{"compound": "amorphous multicomponent oxide with In, Ga and Zn cations in a mole ratio of 1:3:2", "system": "O atom (neighbours Ga at 1.82 Å (which has 4 O), Zn at 1.87 Å (4 O), Ga at 1.88 Å (3 O); 3.06 Å from the defect) at an O vacancy (charge 0; the missing O was bonded to 3 Ga; nearest metals Ga at 1.4 Å, Ga at 1.7 Å, Ga at 1.9 Å, Zn at 3.5 Å and Zn at 3.5 Å), broadening = 1 eV, energy calibrated to expt. ZnO peak", "method": "r2SCAN with half a core hole", "remark": "such values missed their lab check; a learned potential made the glass", "O K-edge absorption onset at a cross section of 0.25 Mb [eV]": 532.67, "O K-edge absorption centroid position in the 528–548 eV window [eV]": 539.28, "energy of the 1st of 4 peaks in the oxygen K-edge X-ray absorption spectrum [eV]": 535.4, "O K-edge NEXAFS peak energy (2nd peak out of 4) [eV]": 537.1, "O K-edge XAS peak energy E_peak (3rd of 4) [eV]": 538.3, "O K-edge XAS peak position (4th of 4 peaks) [eV]": 541.5}
{"compound": "a-In₂O₃", "system": "O atom (neighbours In at 2.13 Å (which has 6 O), In at 2.15 Å (5 O), In at 2.18 Å (6 O), In at 2.43 Å (5 O); 3.04 Å from the defect) at an O vacancy (charge +2; the missing O was bonded to 3 In; nearest metals In at 2.1 Å, In at 2.5 Å, In at 3.3 Å, In at 3.4 Å and In at 3.5 Å), broadening = 1 eV, energy calibrated to expt. ZnO peak", "method": "LAK with a full core hole on r2SCAN geometries", "remark": "such values missed their lab check; a learned potential made the glass; includes a lasting rearrangement of the glass", "O K-edge absorption onset at a cross section of 0.25 Mb [eV]": 530.81, "O K-edge absorption centroid position in the 528–548 eV window [eV]": 538.14, "energy of the 1st of 3 peaks in the oxygen K-edge X-ray absorption spectrum [eV]": 533.2, "O K-edge NEXAFS peak energy (2nd peak out of 3) [eV]": 538.1, "O K-edge XAS peak energy E_peak (3rd of 3) [eV]": 546.4}
{"compound": "amorphous In-Zn-O with In:Zn = 1:3", "system": "O atom (neighbours Zn at 1.88 Å (which has 4 O), Zn at 2.02 Å (5 O), Zn at 2.06 Å (4 O), In at 2.32 Å (4 O); 3.4 Å from the defect) at an O vacancy (charge 0; the missing O was bonded to 1 In and 3 Zn; nearest metals Zn at 1.7 Å, In at 1.9 Å, Zn at 1.9 Å, Zn at 2.2 Å and Zn at 3.0 Å), broadening = 1 eV, energy calibrated to expt. ZnO peak", "method": "r2SCAN with a full core hole", "remark": "such values missed their lab check; a learned potential made the glass; it may ionize in a larger cell", "O K-edge absorption onset at a cross section of 0.25 Mb [eV]": 531.32, "O K-edge absorption centroid position in the 528–548 eV window [eV]": 538.51, "energy of the 1st of 4 peaks in the oxygen K-edge X-ray absorption spectrum [eV]": 533.3, "O K-edge NEXAFS peak energy (2nd peak out of 4) [eV]": 536.2, "O K-edge XAS peak energy E_peak (3rd of 4) [eV]": 538.5, "O K-edge XAS peak position (4th of 4 peaks) [eV]": 540.7}
{"compound": "a-InGaZnO₄", "system": "O atom (neighbours Zn at 1.94 Å (which has 4 O), Zn at 2.08 Å (6 O), In at 2.10 Å (6 O), Zn at 2.13 Å (5 O)), undefected host, quenched structure no. 7, broadening width 1 eV, energies corrected to reproduce the experimental peak in ZnO", "method": "r2SCAN with half a core hole", "remark": "such values missed their lab check; a learned potential made the glass", "O K-edge absorption onset at a cross section of 0.25 Mb [eV]": 531.39, "O K-edge absorption centroid position in the 528–548 eV window [eV]": 538.82, "energy of the 1st of 3 peaks in the oxygen K-edge X-ray absorption spectrum [eV]": 533.6, "O K-edge NEXAFS peak energy (2nd peak out of 3) [eV]": 535.6, "O K-edge XAS peak energy E_peak (3rd of 3) [eV]": 541.3}